Calculated properties

formula; space group; case; functional; result
CrFeIr; P6̄m2, #187; 193Ir Mössbauer effect; r2SCAN; "quadrupole splitting ΔEQ of Ir -2.94 mm/s; EFG tensor eigenvalue Vzz for Ir -19.1 ×10²¹ V/m²; quadrupole asymmetry parameter for iridium 0.00"
Ir₃PtB₃; R3̄, #148; 193Ir Mössbauer effect; r2SCAN; "quadrupole splitting ΔEQ of Ir 2.18 mm/s; EFG tensor eigenvalue Vzz for Ir 13.3 ×10²¹ V/m²; quadrupole asymmetry parameter for iridium 0.61"
YSc2PtAu2In3; Amm2; 197Au Mössbauer spectrum; r2SCAN; "quadrupole splitting ΔEQ of Au 2.88 mm/s; EFG tensor eigenvalue Vzz for Au 27.1 ×10²¹ V/m²; quadrupole asymmetry parameter for gold 0.15"
Ba₅AuZn₄; P4/mmm, #123; 197Au Mössbauer effect; r2SCAN; "quadrupole splitting ΔEQ of Au -0.73 mm/s; EFG tensor eigenvalue Vzz for Au -6.85 ×10²¹ V/m²; quadrupole asymmetry parameter for gold 0.00"
Ti₆IrPd₅; Immm, #71; 193Ir Mössbauer effect; r2SCAN; "quadrupole splitting ΔEQ of Ir -1.42 mm/s; EFG tensor eigenvalue Vzz for Ir -9.17 ×10²¹ V/m²; quadrupole asymmetry parameter for iridium 0.14"
Ag₄AuZn; Amm2, #38; 197Au Mössbauer effect; r2SCAN; "quadrupole splitting ΔEQ of Au -0.66 mm/s; EFG tensor eigenvalue Vzz for Au -6.20 ×10²¹ V/m²; quadrupole asymmetry parameter for gold 0.05"
Pd₄Pt₂Au; C2/m, #12; 197Au Mössbauer effect; r2SCAN; "quadrupole splitting ΔEQ of Au -0.13 mm/s; EFG tensor eigenvalue Vzz for Au -1.10 ×10²¹ V/m²; quadrupole asymmetry parameter for gold 0.88"
BaSrIr₂Si₂; P4mm, #99; 193Ir Mössbauer effect; r²SCAN+rVV10; "quadrupole splitting ΔEQ of Ir 1.67 mm/s; EFG tensor eigenvalue Vzz for Ir 10.8 ×10²¹ V/m²; quadrupole asymmetry parameter for iridium 0.12"
Zr3AuC; Cmcm; 197Au Mössbauer spectrum; r2SCAN; "quadrupole splitting ΔEQ of Au 3.17 mm/s; EFG tensor eigenvalue Vzz for Au 28.0 ×10²¹ V/m²; quadrupole asymmetry parameter for gold 0.64"
Ca₃Au₂Si₄; C2/m, #12; 197Au Mössbauer effect; r2SCAN; "quadrupole splitting ΔEQ of Au 4.04 mm/s; EFG tensor eigenvalue Vzz for Au 37.6 ×10²¹ V/m²; quadrupole asymmetry parameter for gold 0.30"
YIrF₆; R3̄, #148; 193Ir Mössbauer effect; r2SCAN; "quadrupole splitting ΔEQ of Ir 0.22 mm/s; EFG tensor eigenvalue Vzz for Ir 1.42 ×10²¹ V/m²; quadrupole asymmetry parameter for iridium 0.00"
Cu₅AuZn₂; Pbam, #55; 197Au Mössbauer effect; r2SCAN; "quadrupole splitting ΔEQ of Au -0.98 mm/s; EFG tensor eigenvalue Vzz for Au -8.77 ×10²¹ V/m²; quadrupole asymmetry parameter for gold 0.59"
BaAuGa₂Si; Imm2, #44; 197Au Mössbauer effect; r2SCAN; "quadrupole splitting ΔEQ of Au 1.64 mm/s; EFG tensor eigenvalue Vzz for Au 13.5 ×10²¹ V/m²; quadrupole asymmetry parameter for gold 0.96"
Ca3Ir2Al2; Pbcm; 193Ir Mössbauer spectrum; r2SCAN; "quadrupole splitting ΔEQ of Ir -4.65 mm/s; EFG tensor eigenvalue Vzz for Ir -28.1 ×10²¹ V/m²; quadrupole asymmetry parameter for iridium 0.67"
Cs₅Au₂HCl; Cmcm, #63; 197Au Mössbauer effect; r²SCAN+rVV10; "quadrupole splitting ΔEQ of Au 1.16 mm/s; EFG tensor eigenvalue Vzz for Au 9.90 ×10²¹ V/m²; quadrupole asymmetry parameter for gold 0.81"
NiAuZn₃; P2₁/m, #11; 197Au Mössbauer effect; r2SCAN; "quadrupole splitting ΔEQ of Au -0.52 mm/s; EFG tensor eigenvalue Vzz for Au -4.66 ×10²¹ V/m²; quadrupole asymmetry parameter for gold 0.52"
HfRhIrIn; I4̄m2, #119; 193Ir Mössbauer effect; r2SCAN; "quadrupole splitting ΔEQ of Ir 0.80 mm/s; EFG tensor eigenvalue Vzz for Ir 5.18 ×10²¹ V/m²; quadrupole asymmetry parameter for iridium 0.00"
Ti2Mn2Ir2GaGe; P-4m2; 193Ir Mössbauer spectrum; r2SCAN; "quadrupole splitting ΔEQ of Ir -1.04 mm/s; EFG tensor eigenvalue Vzz for Ir -6.39 ×10²¹ V/m²; quadrupole asymmetry parameter for iridium 0.60"
Hf3NiIr2ZnAl2; Amm2; 193Ir Mössbauer spectrum; r2SCAN; "quadrupole splitting ΔEQ of Ir 5.97 mm/s; EFG tensor eigenvalue Vzz for Ir 38.7 ×10²¹ V/m²; quadrupole asymmetry parameter for iridium 0.10"
Sc₂AgAu₂; P4/mbm, #127; 197Au Mössbauer effect; r2SCAN; "quadrupole splitting ΔEQ of Au 2.26 mm/s; EFG tensor eigenvalue Vzz for Au 20.5 ×10²¹ V/m²; quadrupole asymmetry parameter for gold 0.49"
Ba7Au2In2; Cmmm; 197Au Mössbauer spectrum; r2SCAN; "quadrupole splitting ΔEQ of Au -1.40 mm/s; EFG tensor eigenvalue Vzz for Au -12.8 ×10²¹ V/m²; quadrupole asymmetry parameter for gold 0.46"
PtCu₂Au; P4/mmm, #123; 197Au Mössbauer effect; r2SCAN; "quadrupole splitting ΔEQ of Au 0.77 mm/s; EFG tensor eigenvalue Vzz for Au 7.29 ×10²¹ V/m²; quadrupole asymmetry parameter for gold 0.00"
Fr₃AuSi₄; Pmmn, #59; 197Au Mössbauer effect; r2SCAN; "quadrupole splitting ΔEQ of Au -5.26 mm/s; EFG tensor eigenvalue Vzz for Au -49.6 ×10²¹ V/m²; quadrupole asymmetry parameter for gold 0.09"
Rh₄Ir₄Pt₅; I4/m, #87; 193Ir Mössbauer effect; r2SCAN; "quadrupole splitting ΔEQ of Ir -0.16 mm/s; EFG tensor eigenvalue Vzz for Ir -0.97 ×10²¹ V/m²; quadrupole asymmetry parameter for iridium 0.53"